When thermal ALD of Mo on Mo(110) from Mo((CH3)3CN)2(N(CH3)2)2, then CH3CH(CH3)OH (doses: 10 Pa for 2 s then 100 Pa for 10 s, with 5 s purges) is calculated with a mean-field microkinetic model on rev-vdW-DF2 (worse than guessing on published processes) (remark: this model missed its lab check; the model has no sink for the precursor's carbon, so any that stays limits growth; saturation is unsure, as dense layers rebuild the surface; no growth of Mo, with solid C favoured; that may be false, as this functional puts deposition too far uphill), the net growth per cycle of molybdenum at a deposition temperature of 200 °C is 0.00 atoms/nm² and the net growth per cycle of molybdenum at a deposition temperature of 300 °C is 0.00 atoms/nm².
When Mo3Si thermal ALD with alternating MoCl5 and SiH3CH3 pulses, MoCl5 first, on Si-terminated Mo3Si(110) (doses: 10 Pa for 2 s then 100 Pa for 10 s, with 5 s purges) is calculated with a mean-field microkinetic model on r²SCAN+rVV10//rev-vdW-DF2 (worse than guessing on published processes) (remark: this model missed its lab check; saturation is unsure, as dense layers rebuild the surface; no growth of Mo3Si, with solid C favoured; that may be false, as this functional puts deposition too far uphill), the net growth per cycle of molybdenum at a deposition temperature of 100 °C is 0.00 atoms/nm², the net growth per cycle of silicon at a deposition temperature of 100 °C is 0.00 atoms/nm², the net growth per cycle of molybdenum at a deposition temperature of 200 °C is 0.00 atoms/nm², the net growth per cycle of silicon at a deposition temperature of 200 °C is 0.00 atoms/nm², the net growth per cycle of molybdenum at a deposition temperature of 300 °C is 0.00 atoms/nm² and the net growth per cycle of silicon at a deposition temperature of 300 °C is 0.00 atoms/nm².
When thermal ALD of MoSi2 on Si-terminated tetragonal MoSi2(112) from Mo(C6H6)2, then SiH2I2 (doses: 10 Pa for 2 s then 100 Pa for 10 s, with 5 s purges) is calculated with a mean-field microkinetic model on rev-vdW-DF2 (worse than guessing on published processes) (remark: this model missed its lab check; the model has no sink for the precursor's carbon, so any that stays limits growth; some by-products' volatility is assumed; saturation is unsure, as dense layers rebuild the surface; no growth of MoSi2, with solid SiC favoured; that may be false, as this functional puts deposition too far uphill; not yet steady; the lack of growth may be false, as a ligand can't leave in the model), the net growth per cycle of molybdenum at a deposition temperature of 200 °C is 0.00 atoms/nm² and the net growth per cycle of silicon at a deposition temperature of 200 °C is 0.00 atoms/nm².